[PET-MAD-S 1.6 (machine-learned potential)] AuC2V5 [No. 71]: GH = 93.36 GPa, VRH Young's modulus = 245.0 GPa, Poisson's ratio (Hill) = 0.312, polycrystalline P-wave velocity = 6.350 km/s, S-wave velocity of the polycrystalline material = 3.317 km/s, Debye temperature derived from elastic moduli = 487.5 K
[PET-OMat-S (machine-learned potential)] Au4NiPt5 [No. 123]: GH = 33.85 GPa, VRH Young's modulus = 95.72 GPa, elastic stiffness coefficient c11 = 262.0 GPa, elastic stiffness coefficient c12 = 138.7 GPa, elastic stiffness coefficient c13 = 164.3 GPa, elastic stiffness coefficient c33 = 213.2 GPa
[PET-OMat-S (machine-learned potential)] Co5MoPtTi [No. 25]: GH = 122.5 GPa, VRH Young's modulus = 306.1 GPa, Poisson's ratio (Hill) = 0.249, polycrystalline P-wave velocity = 5.821 km/s, S-wave velocity of the polycrystalline material = 3.364 km/s, Debye temperature derived from elastic moduli = 483.6 K
[PET-OMat-S (machine-learned potential)] Al2Cd3P4 [No. 15]: GH = 25.38 GPa, VRH Young's modulus = 64.22 GPa, Poisson's ratio (Hill) = 0.265, polycrystalline P-wave velocity = 4.348 km/s, S-wave velocity of the polycrystalline material = 2.457 km/s, Debye temperature derived from elastic moduli = 287.8 K
[DFT-PBEsol] ClN3Pb [No. 11]: GH = 20.99 GPa, VRH Young's modulus = 54.84 GPa, median photon energy of the optical transitions = 5.208 eV, Poisson's ratio (Hill) = 0.306, polycrystalline P-wave velocity = 3.636 km/s
[MACE-MPA-0 (machine-learned potential)] Mg2ZrCu4Ge [P4/mmm]: GH = 35.22 GPa, VRH Young's modulus = 93.48 GPa, elastic stiffness coefficient c11 = 149.4 GPa, elastic stiffness coefficient c12 = 34.13 GPa, elastic stiffness coefficient c13 = 83.11 GPa, elastic stiffness coefficient c33 = 113.4 GPa
[MACE-MPA-0 (machine-learned potential)] Co2Cu2Ni [P-1], P-1 order with 61% unlike pairs: GH = 80.04 GPa, VRH Young's modulus = 208.0 GPa, ω_max(Γ) of the simulation cell = 257.3 cm-1, relative energy E_rel (reference: C2/m ordering) = -11.03 meV atom⁻¹, Poisson's ratio (Hill) = 0.299, polycrystalline P-wave velocity = 5.605 km/s
[SevenNet-0 (machine-learned potential)] Fe2NbZr3 [No. 123], with the lattice vectors of Ti3NbFe2: GH = 18.21 GPa, VRH Young's modulus = 53.67 GPa, elastic stiffness coefficient c11 = 409.6 GPa, elastic stiffness coefficient c12 = 308.4 GPa, elastic stiffness coefficient c13 = 324.0 GPa, elastic stiffness coefficient c33 = 344.8 GPa
[PET-OMat-S (machine-learned potential)] GaRh6Ti [No. 123]: GH = 83.75 GPa, VRH Young's modulus = 221.8 GPa, elastic stiffness coefficient c11 = 352.6 GPa, elastic stiffness coefficient c12 = 96.84 GPa, elastic stiffness coefficient c13 = 180.0 GPa, elastic stiffness coefficient c33 = 276.9 GPa
[PET-OMat-S (machine-learned potential)] Co5Pd3 [R3m]: GH = 78.67 GPa, VRH Young's modulus = 205.5 GPa, elastic stiffness coefficient c11 = 313.1 GPa, elastic stiffness coefficient c12 = 129.5 GPa, elastic stiffness coefficient c13 = 98.88 GPa, elastic stiffness coefficient c33 = 311.4 GPa
[DFT-HSE06] CrMnP2 [No. 194] (remark: doubtful): GH = 35.22 GPa, VRH Young's modulus = 93.16 GPa, elastic stiffness coefficient c11 = 129.8 GPa, elastic stiffness coefficient c12 = 72.93 GPa, elastic stiffness coefficient c13 = 58.95 GPa, elastic stiffness coefficient c33 = 146.3 GPa
[MACE-MPA-0 (machine-learned potential)] In2Se6Sn3 [No. 162]: GH = 16.59 GPa, VRH Young's modulus = 43.90 GPa, elastic stiffness coefficient c11 = 60.51 GPa, elastic stiffness coefficient c12 = 30.08 GPa, elastic stiffness coefficient c13 = 28.57 GPa, elastic stiffness coefficient c33 = 79.23 GPa
[PET-OMAD-S (machine-learned potential)] Cd2Be3S3Se2 [Imm2]: GH = 33.02 GPa, VRH Young's modulus = 85.97 GPa, Poisson's ratio (Hill) = 0.302, polycrystalline P-wave velocity = 5.131 km/s, S-wave velocity of the polycrystalline material = 2.733 km/s, Debye temperature derived from elastic moduli = 340.6 K
[DFT-r2SCAN] GaIn4N5 [No. 82]: GH = 63.73 GPa, VRH Young's modulus = 167.4 GPa, elastic stiffness coefficient c11 = 217.8 GPa, elastic stiffness coefficient c12 = 104.2 GPa, elastic stiffness coefficient c13 = 126.4 GPa
[DFT-r2SCAN] CsK2F3 [P-3m1]: GH = 15.63 GPa, VRH Young's modulus = 40.27 GPa, elastic stiffness coefficient c11 = 52.10 GPa, elastic stiffness coefficient c12 = 19.75 GPa, elastic stiffness coefficient c13 = 24.34 GPa
[SevenNet-0 (machine-learned potential)] ISbSe2Zn [No. 12] (remark: doubtful: it relaxed to a cell whose proportions differ from the given one's by over 8%): GH = 5.52 GPa, VRH Young's modulus = 14.35 GPa, Poisson's ratio (Hill) = 0.300, polycrystalline P-wave velocity = 1.901 km/s, S-wave velocity of the polycrystalline material = 1.017 km/s, Debye temperature derived from elastic moduli = 109.6 K
[rev-vdW-DF2] vacancy-ordered double perovskite Br6PdRb2: GH = 8.42 GPa, VRH Young's modulus = 21.69 GPa, Poisson's ratio (Hill) = 0.289
[PET-MAD-S 1.6 (machine-learned potential)] Al3As2In4P5 [No. 160]: GH = 33.87 GPa, VRH Young's modulus = 87.02 GPa, elastic stiffness coefficient c11 = 118.4 GPa, elastic stiffness coefficient c12 = 45.44 GPa, elastic stiffness coefficient c13 = 36.85 GPa, elastic stiffness coefficient c33 = 131.3 GPa
[PET-OMat-S (machine-learned potential)] Sc4Bi3Te [Cmmm]: GH = 28.47 GPa, VRH Young's modulus = 73.42 GPa, Poisson's ratio (Hill) = 0.289, polycrystalline P-wave velocity = 3.660 km/s, S-wave velocity of the polycrystalline material = 1.993 km/s, Debye temperature derived from elastic moduli = 220.4 K
[vdW-DF2] ZnHg2S2Se [C2] (remark: doubtful: it relaxed to a cell whose proportions differ from the given one's by over 8%): GH = 9.37 GPa, VRH Young's modulus = 24.51 GPa, Poisson's ratio (Hill) = 0.308, polycrystalline P-wave velocity = 2.334 km/s, S-wave velocity of the polycrystalline material = 1.228 km/s
[MACE-MPA-0 (machine-learned potential)] LiGaGeSe4 [I-4]: GH = 14.18 GPa, VRH Young's modulus = 35.72 GPa, elastic stiffness coefficient c11 = 38.45 GPa, elastic stiffness coefficient c12 = 10.27 GPa, elastic stiffness coefficient c13 = 23.28 GPa, elastic stiffness coefficient c33 = 36.59 GPa
[PET-OMat-S (machine-learned potential)] CMoSi2TiY2 [No. 8]: GH = 61.96 GPa, VRH Young's modulus = 158.8 GPa, Poisson's ratio (Hill) = 0.281, polycrystalline P-wave velocity = 6.268 km/s, S-wave velocity of the polycrystalline material = 3.457 km/s, Debye temperature derived from elastic moduli = 439.0 K
[PET-OMat-S (machine-learned potential)] Ni5PtSi6 [No. 25] (remark: doubtful): GH = 50.45 GPa, VRH Young's modulus = 137.9 GPa, Poisson's ratio (Hill) = 0.367, polycrystalline P-wave velocity = 5.667 km/s, S-wave velocity of the polycrystalline material = 2.600 km/s, Debye temperature derived from elastic moduli = 379.1 K
[GAM] ORa [No. 216]: GH = 10.35 GPa, VRH Young's modulus = 28.71 GPa, ΔE relative to the B1 phase = 7.64 meV atom⁻¹, Poisson's ratio (Hill) = 0.387, polycrystalline P-wave velocity = 2.893 km/s
[MACE-MPA-0 (machine-learned potential)] Sb2U [No. 129] (remark: not the ground state): GH = 31.03 GPa, VRH Young's modulus = 81.99 GPa, elastic stiffness coefficient c11 = 121.3 GPa, elastic stiffness coefficient c12 = 82.76 GPa, elastic stiffness coefficient c13 = 41.23 GPa, elastic stiffness coefficient c33 = 120.8 GPa
[PET-OMat-S (machine-learned potential)] Al4CuRu [No. 12] (remark: doubtful: it relaxed to a cell whose proportions differ from the given one's by over 8%): GH = 42.31 GPa, VRH Young's modulus = 113.7 GPa, Poisson's ratio (Hill) = 0.344, polycrystalline P-wave velocity = 5.801 km/s, S-wave velocity of the polycrystalline material = 2.830 km/s, Debye temperature derived from elastic moduli = 390.2 K
[MACE-MPA-0 (machine-learned potential)] CdMg7S6Se2 [No. 156]: GH = 17.80 GPa, VRH Young's modulus = 47.91 GPa, elastic stiffness coefficient c11 = 78.51 GPa, elastic stiffness coefficient c12 = 44.60 GPa, elastic stiffness coefficient c13 = 34.62 GPa, elastic stiffness coefficient c33 = 82.84 GPa
[PET-MAD-S 1.6 (machine-learned potential)] Ir2Ti [No. 227]: GH = 107.9 GPa, VRH Young's modulus = 284.4 GPa, energy relative to the Cmmm phase = 415.6 meV atom⁻¹, Poisson's ratio (Hill) = 0.318, polycrystalline P-wave velocity = 5.176 km/s, S-wave velocity of the polycrystalline material = 2.674 km/s
[SevenNet-l3i5 (machine-learned potential)] TiAu2Zn [P4/mmm]: GH = 6.61 GPa, VRH Young's modulus = 19.41 GPa, elastic stiffness coefficient c11 = 116.1 GPa, elastic stiffness coefficient c12 = 110.0 GPa, elastic stiffness coefficient c13 = 92.23 GPa, elastic stiffness coefficient c33 = 108.8 GPa
[DFT-r2SCAN] BCd2FO3 [No. 167]: GH = 8.29 GPa, VRH Young's modulus = 23.92 GPa, elastic stiffness coefficient c11 = 115.4 GPa, elastic stiffness coefficient c12 = 67.89 GPa, elastic stiffness coefficient c13 = 57.92 GPa
[PET-OMat-S (machine-learned potential)] Bi2SbSc6Te3 [No. 12]: GH = 28.08 GPa, VRH Young's modulus = 72.49 GPa, Poisson's ratio (Hill) = 0.291, polycrystalline P-wave velocity = 3.893 km/s, S-wave velocity of the polycrystalline material = 2.115 km/s, Debye temperature derived from elastic moduli = 236.3 K
[PET-OMat-S (machine-learned potential)] Al6BP7 [No. 160]: GH = 47.87 GPa, VRH Young's modulus = 121.3 GPa, elastic stiffness coefficient c11 = 151.0 GPa, elastic stiffness coefficient c12 = 54.93 GPa, elastic stiffness coefficient c13 = 46.46 GPa, elastic stiffness coefficient c33 = 187.5 GPa